Simulation summary

According to HSE06-D3(BJ) on r2SCAN+rVV10 geometries, R-type (parallel) bilayer InSe with the stacking sequence AbbA BccB (stacking sequence read from the bottom up, capital letters denote anions) (remark: not checked against measurements) has an electrostatic potential step (vacuum above minus below) of 0.3 mV.
At the ωB97M-V//ωB97X-D3(BJ) level, gaseous WCl5(PMe3)⁻ (anion of: pentachloro(trimethylphosphine)tungsten) shows a ground-state spin multiplicity of 3.
According to r2SCAN, Ga-site-doped GaAs (F-43m) with 3.4×10²⁰ Zn atoms per cm³ (1.56% of that sublattice) (neutral dopants in a periodic supercell, undoped r2SCAN lattice parameters, without SOC) (remark: not checked against measurements) has a Fermi level below the valence band edge of 0.141 eV and a Fermi level below the conduction band edge of 1.050 eV.
At the ωB97M-V/SMD//B3LYP-D4 level, the aqueous cleavage of the In-O bond of In(OH)2(H2O)-OGa(OH)2(H2O) (a cluster model of an oxide of In, Ga, Zn or Sn, such as IGZO or ITO) by HF (with 3 extra explicit water molecules and 1 M etchant, route where the new group first attaches to the metal) (remark: this method missed its lab check; the metal has fewer neighbors than in many solids, so may react far more easily than its film; the metal may hold too few waters; ωB97M-V's barriers on metals are below measured ones; forms with a further bridge, which can be much lower, were left out) shows a Gibbs energy barrier at 25 °C (largest rise from the reactants or any minimum reached first) of 42.0 kJ/mol and a log10 of the Eyring rate per bond in s⁻¹ (25 °C, 1 mol/L of etchant) of 5.4.
According to r2SCAN on HSE06 geometries, Va_Ge in zinc-blende SiGe in F4̄3m (an ordered alloy, charge -1, spin 1/2, about Cs symmetry, nucleus: Si with 4 Ge at 2.40 Å, 4.1 Å from the atom with the most spin, mean of 2 alike) (remark: a lower, rearranged state exists; the state is in doubt; the ground state is unsure; the isotropic part lacks core polarization) has an isotropic ²⁹Si hyperfine coupling a of -13.9 MHz and an axial ²⁹Si hyperfine coupling b (A∥ = a + 2b) of -2.64 MHz.
At the PBE0-D3(BJ)//ωB97X-D3(BJ) level, the electron-induced heterolytic dissociation Ru(CO)(N₂) → Ru(N₂)⁻ + CO⁺ in the gas phase (remark: not checked against measurements) shows a thermochemical threshold energy at 0 K of 15.45 eV.
At the PBE0-D3(BJ)//ωB97X-D3(BJ) level, the gas-phase dissociative electron attachment e⁻ + Ta(OMe)5 → Ta(OMe)4 + OCH3⁻ (remark: not checked against measurements) shows a thermochemical threshold energy at 0 K of 2.87 eV.
According to HSE06, Moᵢ in monoclinic HfO₂ in P2₁/c (remark: a lower state may be missing; a further charge may be stable; a charge may not be stable; the carriers may be the host's own; this method missed its lab check) has a highest stable charge of 6 e.
According to harmonic transition-state theory on RPBE//rev-vdW-DF2, the surface reaction CH₃C(O)O(ads) + O(ads) → CH₂C(O)O(ads) + OH(ads) on Co(0001) has a log10 of the forward rate constant in s⁻¹ (200 °C, per site at unit coverages) of -5.3, a log10 of the forward rate constant in s⁻¹ (300 °C, per site at unit coverages) of -2.4, a log10 of the forward rate constant in s⁻¹ (400 °C, per site at unit coverages) of -0.3 and a log10 of the backward rate constant in s⁻¹ (300 °C, per site at unit coverages) of 9.7.
According to r2SCAN+rVV10//rev-vdW-DF2, the reaction Ru(PhEt)(chd)* → Ru(chd)* + PhEt* on Ru(0001) precovered with 5.0 O per nm² (1.59 nm² cell, PhEt: ethylbenzene, chd: 1,3-cyclohexadiene) (remark: the same calculation in rev-vdW-DF2 missed its lab check on clean surfaces' barriers; the clean surface's value is doubtful; DFT didn't follow the whole path; the saddle is mainly another motion than the bond's breaking) has an energy of the transition state less that on the clean surface, both relative to the gas of -0.20 eV.
According to transition-state theory on optB88-vdW//r2SCAN+rVV10, tetrakis(dimethylamido)molybdenum adsorbed on a full inhibitor layer of bis(dimethylamino)dimethylsilane (bound by SiMe2(NMe2)2 → SiC4H12N* + C2H6N*; 1.3 per nm²), less one molecule per cell, on bare W(110) surface (at a gas pressure of 10 Pa, in a 1.48 nm² simulation cell) (remark: not checked against measurements; the inhibitors move aside, over an unknown barrier; with estimated vibrations) has a log10 of the equilibrium fractional coverage by the intact molecule, ignoring reactions (250 °C) of 0.0.
According to ωB97M(2)//PBE0-D3(BJ), the gas-phase reaction TaF4Br → TaF4 + Br has a bond dissociation enthalpy at 298 K of 347.1 kJ/mol.
According to HSE06, Ta on Si's site in β-Si3N4 in P63/m (remark: this charge state isn't settled) has a distance from the Ta atom to its nearest neighbour, N (charge +1) of 1.91 Å, a displacement of the Ta atom from the lattice site (charge +1) of 0.13 Å, a distance from the Ta atom to its nearest neighbour, N (charge 0) of 1.94 Å, a displacement of the Ta atom from the lattice site (charge 0) of 0.25 Å, a distance from the Ta atom to its nearest neighbour, N (charge -1) of 1.93 Å and a displacement of the Ta atom from the lattice site (charge -1) of 0.35 Å.
At the r2SCAN+rVV10 level, the reaction HCl(g) → Cl(surface) + 1/2 H2(g) on bare buckled-dimer Si(100), p(2×2) cell, following chlorine adsorption to 8.5 × 10¹⁴ cm⁻² (A = 1.18 nm² per surface cell) (remark: this method missed its lab check on metals; a rebuilt layer, which a real surface needn't reach) shows a mean reaction energy (from zero up to this coverage) of -1.51 eV.
At the harmonic transition-state theory on RPBE//rev-vdW-DF2 level, the reaction Cu(hfac)(cod)* → Cu(cod)* + hfac* on Cu(111) (cod: 1,5-cyclooctadiene, hfac: hexafluoroacetylacetonate) (remark: no saddle was found on the path; the reactant is unbound in this method, so this means little) shows a log10 of the forward rate constant in s⁻¹ (200 °C) of 1.8, a log10 of the forward rate constant in s⁻¹ (300 °C) of 3.8 and a log10 of the forward rate constant in s⁻¹ (400 °C) of 5.3.
According to harmonic transition-state theory on optB88-vdW//rev-vdW-DF2, the reaction HCOOH* → COOH* + H* on Mo(110) precovered with 5.3 Cl per nm² (1.12 nm² cell) (remark: the same calculation in rev-vdW-DF2 missed its lab check on clean surfaces' barriers; the barrier may be too high, as the path starts above the reactants' lowest state; the layer rearranges into a higher form than its reference, and a lower one may exist; any barrier to entering the layer is left out) has a log10 of the reaction probability per collision from the gas (300 °C, if the layer doesn't block it) of 0.0.
At the DD-PBE0 on HSE06 geometries level, Va_O in HfSiO₄ in I4₁/amd (charge -1, spin 1/2, about Cs symmetry, nucleus: Si with 4 O at 1.59 to 1.64 Å, 3.16 Å from the atom with the most spin) (remark: this charge is never the stable one) shows a net spin on the atom (in its Voronoi cell) of 0.008 electrons.
According to optB88-vdW//rev-vdW-DF2, a layer of adsorbed SiH on Si-terminated ZrSi₂(021) (lattice parameters c < a < b) (lateral cell area: 0.92 nm²) (remark: not checked against measurements) has a mean formation energy per adsorbate (1.1 per nm², against SiH4(g) and H2(g)) of -0.65 eV, a mean formation energy per adsorbate (6.6 per nm², against SiH4(g) and H2(g)) of -0.49 eV, a mean formation energy per adsorbate (8.7 per nm², against SiH4(g) and H2(g)) of -0.36 eV and a mean formation energy per adsorbate (10.9 per nm², against SiH4(g) and H2(g)) of -0.23 eV.
According to harmonic transition-state theory on optB88-vdW//rev-vdW-DF2, the reaction CH3CHCH2N(CH3)CH3* → CH3CHCH2* + N(CH3)2* on Al-terminated θ-CuAl2(001) (remark: the same calculation in rev-vdW-DF2 missed its lab check on barriers) has a log10 of the forward rate constant in s⁻¹ (200 °C) of 4.4, a log10 of the forward rate constant in s⁻¹ (300 °C) of 6.2, a log10 of the forward rate constant in s⁻¹ (400 °C) of 7.5 and a log10 of the backward rate constant in s⁻¹ (300 °C, per site at unit coverages) of 0.8.
At the RPBE//r2SCAN+rVV10 level, the reaction Br(g) → Br(surface) on initially unpassivated aluminum (111) surface with bromine adsorbed to an areal density of 10.9 atoms/nm² (A = 0.83 nm² per surface cell) (remark: r2SCAN+rVV10 missed its lab check; a rebuilt layer, which a real surface needn't reach) shows a mean reaction energy (from zero up to this coverage) of -2.51 eV.
According to a mean-field microkinetic model on optB88-vdW//rev-vdW-DF2 (worse than guessing on published processes), thermal ALD of PtSi on Si-terminated PtSi(011) (axes b < a < c) from Pt(CH3)3Cp, then SiH2I2 (doses: 10 Pa for 2 s then 100 Pa for 10 s, with 5 s purges) (remark: this model missed its lab check; the model has no sink for the precursor's carbon, so any that stays limits growth; some by-products' volatility is assumed; no growth of PtSi, with solid C favoured; that may be false, as this functional puts deposition too far uphill) has a net Pt growth per cycle (200 °C) of 0.00 atoms/nm² and a net Si growth per cycle (200 °C) of 0.00 atoms/nm².
According to r2SCAN, an extra Bi atom in amorphous TaN (relaxed from the largest voids, mean over sites) (remark: a learned potential made the glass) has a Bader charge of Bi (at rest) of -0.46 e, a Bader volume of Bi (at rest) of 25.6 Å³, a magnetic moment of Bi (at rest) of 0.0 μB and a distance from Bi to its nearest atom (at rest) of 2.68 Å.
At the RPBE//r2SCAN+rVV10 level, the reaction Si(nBu)(OH)3 → Si(nBu)(OH)2* + OH* (Si(nBu)(OH)3 = butyltrihydroxysilane) on pristine (100) surface of TiN (slab cell with a surface area of 1.16 nm²) (remark: r2SCAN+rVV10 missed its lab check on barriers) shows an activation barrier (from the adsorbed state) of 0.67 eV and a transition-state energy (relative to the separated reactants) of 0.89 eV.
At the RPBE//rev-vdW-DF2 level, acac transfer from adsorbed Al(acac)(CH₃) to the Al/Co-terminated CoAl(110) surface to leave adsorbed Al(CH₃) (acac: acetylacetonate) (remark: the program warned about an electronic state; the saddle has no imaginary mode on a rigid slab; DFT didn't follow the whole path) shows an activation barrier from the adsorbed reactant of 0.88 eV.